Calculated properties

Be1 Cu2 Ge1 O4 [I-4, No. 82] by r2SCAN => volume per atom 10 A^3/atom
B2 Ba1 Be2 F2 Ni1 O6 [P-3, No. 147] by PBEsol => formation energy from the elements -2.6 eV/atom
Li14 N6 O3 P2 [P-3, No. 147], +2.4% biaxial strain in the (0001) plane by PBEsol (remark: doubtful) => direction-averaged hole mass m<sub>h</sub> (harmonic mean) 2.599 m_0
Ge3 Ni1 Pt2 Zr3 [P3m1, No. 156], +1% biaxial strain in the (11-20) plane, other dimensions held by HSE06 => calculated direct band gap 1.753 eV, direction-averaged hole mass m<sub>h</sub> (harmonic mean) 0.449 m_0, total energy per atom referenced to zero strain 4.121 meV atom⁻¹, half-trace of the in-plane stress tensor (compression negative) 3.482 GPa
Ag3 Pt4 Sn1 [I4/mmm, No. 139], +1.2% biaxial strain in the (110) plane by PBEsol (remark: doubtful: the k-mesh, or the interpolation on it, may be too coarse) => electronic density of states near the Fermi level (within about 0.2 eV) 0.356 states/eV per atom
GaAl2N2As [P3m1] by r2SCAN => formation energy from the elements -0.8 eV/atom
C2 Nb2 Si1 Ta2 [R3m, No. 160], R3m order with 14% unlike pairs by r2SCAN => electronic density of states near the Fermi level (within about 0.4 eV) 0.575 states/eV per atom, energy relative to the R3m ordering with 43% unlike pairs -6.347 meV atom⁻¹
MgCu4Sn-type MgYNi<sub>4</sub> by r2SCAN => lattice constant a 6.941 angstrom, volumetric mass density 6.912 g cm⁻³, nearest-neighbor distance averaged over all atoms 2.577 angstrom, minimum first-shell coordination distance d<sub>min</sub> of Mg 2.875 angstrom, d<sub>max</sub> from Mg to its first coordination shell 3.005 angstrom [experimental value: a = 7.023 Å (C15b, 298 K, phase in as-cast multiphase alloy, some Cu on Ni sites, XRD Rietveld refinement)]
Fe<sub>2</sub>Si (diiron silicide) [P4/mmm, No. 123], no spin by PBEsol => lattice constant a 2.663 angstrom, length of lattice vector c 8.613 angstrom, volumetric mass density 7.602 g cm⁻³, nearest-neighbor distance averaged over all atoms 2.343 angstrom [experimental value: Fe2Si (phase not stated): density 7 g/cm³]
Ca1 O3 Pt1 [P6<sub>3</sub>mc, No. 186] by PBEsol => direction-averaged hole mass m<sub>h</sub> (harmonic mean) 1.823 m_0
Ag1 C1 N1 O1 [R3m, No. 160], on the lattice of NaNCO by mBJ => calculated energy gap 3.7 eV
Ge1 Mn2 [P6<sub>3</sub>/mmc, No. 194], +1.5% biaxial strain in the (0001) plane by PBEsol => ε<sub>⊥</sub> (normal to the (0001) plane) -0.351 %
Cl2 Pt1 S1 [P-1, No. 2], +1.2% biaxial strain in the (100) plane by rev-vdW-DF2 => total energy per atom referenced to zero strain 0.323 meV atom⁻¹, half-trace of the in-plane stress tensor (compression negative) 0.319 GPa
Hg1 Ni7 [Fm-3m, No. 225] by PBEsol+SOC (remark: doubtful) => net magnetic moment μ 0.4 μB/atom
As3 Ga4 In1 N2 [Imm2, No. 44] by r2SCAN => volume per atom 18 A^3/atom
ordered Sn<sub>0.375</sub>Ge<sub>0.625</sub>Se<sub>0.25</sub>Te<sub>0.75</sub> [Cm, No. 8] by r2SCAN (remark: doubtful: the gap is so narrow that the bands may be crossed or inverted) => calculated direct band gap 0.136 eV